Calculated properties

We ran HSE06 on KGdCuWO6 (#4) and found that its calculated band gap is 3.67 eV.

When Rh2TiSn (#139) is calculated with r2SCAN, the calculated band gap is 0.00 eV.

When Sr4Ag6MgHg(AsO4)6 (P-1) is calculated with r2SCANh, the calculated band gap is 2.42 eV.

We ran r2SCAN on calcium thorium phosphate (#4) and found that its calculated band gap is 4.83 eV.

We ran r2SCAN+rVV10 on TiTa3S6 (#193) and found that its calculated band gap is 0.00 eV.

When K2MgSiTe4 (#121) is calculated with HSE06, the calculated band gap is 2.03 eV.

We ran r2SCAN on AuHf4Te8 (#156) and found that its calculated band gap is 0.00 eV.

We ran r2SCAN on Ni9Al6Si10 (R3m) and found that its calculated band gap is 0.00 eV.